DFT results

## hafnium(IV) nitride (Hf$_{3}$N$_{4}$) (C2/m, monoclinic), conduction-band electrons
HSE06 + spin-orbit coupling results
Seebeck coefficient at 900 K (doping 1e+18 per cm³): -630 μV/K
Seebeck coefficient at 900 K (doping 1e+19 per cm³): -432 μV/K
Seebeck coefficient at 900 K (doping 1e+20 per cm³): -238 μV/K
Seebeck coefficient at 900 K (doping 1e+21 per cm³): -76 μV/K

## C$_{4}$H$_{6}$F$_{4}$Li$_{2}$N$_{2}$O$_{11}$S$_{4}$ (P$\bar{1}$, triclinic), Li 1s core level, reference: lithium, in space group 229
r²SCAN results
binding energy from the valence band top: 53.23 eV
binding energy shift: -1.47 eV
initial state part of the shift: -4.76 eV
screening part of the shift: 3.28 eV

## orthorhombic LaInO3 (Pnma)
r²SCAN results
electronic permittivity: 4.48
ionic permittivity: 20.1
refractive index: 2.12
birefringence: 0.034
reflectance below the gap: 0.128
electronic polarisability: 9.03 Å³ per formula unit

## ZnGa$_{2}$Se$_{2}$S$_{2}$ (P1, triclinic)
r²SCAN results
strongest infrared line: 313 cm-1
strongest infrared line's intensity: 339 km/mol
total infrared intensity: 1838 km/mol
highest polar longitudinal frequency: 378 cm-1

## Sb2O3 (Pccn), electrons
r2SCAN + spin-orbit coupling results
Seebeck coefficient at 300 K (doping 1e+18 per cm³): -481 μV/K
Seebeck coefficient at 300 K (doping 1e+19 per cm³): -286 μV/K
Seebeck coefficient at 300 K (doping 1e+20 per cm³): -115 μV/K
Seebeck coefficient at 300 K (doping 1e+21 per cm³): -30 μV/K

## DyBi$_{2}$O$_{4}$I (P4/mmm, tetragonal), 600 K
r²SCAN results
cubic forces at classical thermal displacements percent of harmonic: 22
four phonon percent of heat carrying phonons scattering: 17
tunnelling percent of conductivity: 12

## Ba$_{4}$ZrO$_{6}$ (R$\bar{3}$c, rhombohedral), conduction-band electrons
HSE06 + spin-orbit coupling results
remark: The electrons are so heavy that they may hop rather than move in bands, which the calculation assumes
Seebeck coefficient at 900 K (doping 1e+18 per cm³): -812 μV/K
Seebeck coefficient at 900 K (doping 1e+19 per cm³): -614 μV/K
Seebeck coefficient at 900 K (doping 1e+20 per cm³): -415 μV/K
Seebeck coefficient at 900 K (doping 1e+21 per cm³): -213 μV/K

## tetradymite (Bi$_{14}$Te$_{13}$S$_{8}$) (R$\bar{3}$, rhombohedral), 300 K
r2SCAN+rVV10 results
median speed (heat carriers along the best direction): 1.4 km/s
median lifetime (heat carriers along the best direction): 34 ps

## orthorhombic neodymium orthoferrite
r2SCAN+U results
rms displacement at 298 K (Nd, a): 0.069 Å
rms displacement at 298 K (Nd, b): 0.067 Å
rms displacement at 298 K (Nd, c): 0.070 Å
rms displacement at 298 K (Fe, a): 0.063 Å
rms displacement at 298 K (Fe, b): 0.061 Å
rms displacement at 298 K (Fe, c): 0.062 Å

## YNiGa$_{5}$ (P4/mmm, tetragonal)
r²SCAN results
phonon energy below which half of the resistivity at 77 K lies: 11 meV

## Mn$_{4}$SiO$_{7}$ (P6$_{3}$, hexagonal), 300 K
r2SCAN+U results
median speed (heat carriers along the best direction): 2.6 km/s
median lifetime (heat carriers along the best direction): 3.4 ps

## Ge$_{8}$Te$_{7}$Se (R3m, rhombohedral), conduction-band electrons
HSE06 + spin-orbit coupling results
highest power factor over relaxation time (300 K): 16 ×10¹⁰ W/(m K² s)
highest power factor over relaxation time (600 K): 63 ×10¹⁰ W/(m K² s)
highest power factor over relaxation time (900 K): 120 ×10¹⁰ W/(m K² s)

## Li2B3O4F3 (P212121)
r²SCAN results
strongest infrared line: 1025 cm-1
strongest infrared line's intensity: 1392 km/mol
total infrared intensity: 7750 km/mol
highest polar longitudinal frequency: 1492 cm-1

## sodium hexachlorohafnate (Na$_{2}$HfCl$_{6}$) (R$\bar{3}$, rhombohedral), 300 K
r2SCAN+rVV10 results
cubic forces at classical thermal displacements percent of harmonic: 23
four phonon percent of heat carrying phonons scattering: 21
tunnelling percent of conductivity: 19

## YCl3 (C2/m), electrons
r2SCAN + spin-orbit coupling results
Seebeck coefficient at 300 K (doping 1e+18 per cm³): -634 μV/K
Seebeck coefficient at 300 K (doping 1e+19 per cm³): -438 μV/K
Seebeck coefficient at 300 K (doping 1e+20 per cm³): -252 μV/K
Seebeck coefficient at 300 K (doping 1e+21 per cm³): -96 μV/K

## pyroxene CaMnGe$_{2}$O$_{6}$
r2SCAN+U results
rms displacement along one axis at 298 K (Ca): 0.089 Å
rms displacement along one axis at 298 K (Mn): 0.080 Å
rms displacement along one axis at 298 K (Ge): 0.070 Å
rms displacement along one axis at 298 K (O): 0.090 Å